Calculations on an interstitial N2 molecule in amorphous In-Ga-Zn oxide (In:Ga:Zn = 3:2:1) (at a site beside a void where it rests at charge 0 as an N2 molecule, with N bonded to no metal, and N bonded to no metal, Fermi level at the conduction band minimum, against N2 gas) with DD-PBE0 (remark: a learned potential made the glass; not checked against measurements; without dispersion; one site in one model) yield a formation energy in charge state 0 of 1.79 eV.